[LAK on r2SCAN geometries] amorphous InGaO_x (In/Ga = 3/1), In atom (bonded to 6 O; 3.58 Å from the defect) at an O vacancy holding one H (charge -1; as H on metal; the missing O was bonded to 3 In and 1 Ga; nearest metals Ga at 1.7 Å, In at 1.9 Å, In at 2.4 Å, In at 2.5 Å and In at 3.6 Å) (remark: such values missed their lab check, which had only other elements; a learned potential made the glass; it may ionize in a larger cell; metals trap two of the electrons, and in HSE06 such forms are almost never as stable as charge +1): quadrupole coupling C_Q of ¹¹⁵In = -144 MHz
[r2SCAN with semicore states] In-Ga-Zn oxide (amorphous, 3:2:1 metal atomic ratio), In atom (bonded to 6 O at 2.07 to 2.29 Å) (the higher in coupling of 2 such), pristine, quenched model 5 (remark: such values missed their lab check, which had only other elements; a learned potential made the glass): quadrupole coupling C_Q of ¹¹⁵In = -237 MHz
[r2SCAN meta-GGA] amorphous In2O3, In atom (bonded to 6 O; 2.52 Å from the defect) at an O vacancy holding one H (charge +1; as H on metal; the missing O was bonded to 4 In; nearest metals In at 2.3 Å, In at 2.4 Å, In at 2.5 Å, In at 2.5 Å and In at 3.0 Å) (remark: such values missed their lab check, which had only other elements; a learned potential made the glass): quadrupole coupling C_Q of ¹¹⁵In = 174 MHz, field-gradient asymmetry η = 0.49
[LAK on r2SCAN geometries] amorphous InZnO_x (In/Zn = 5/1), In atom (bonded to 5 O at 2.07 to 2.15 Å) (the higher in coupling of 2 such), pristine, quenched model 4 (remark: such values missed their lab check, which had only other elements; a learned potential made the glass): quadrupole coupling C_Q of ¹¹⁵In = 218 MHz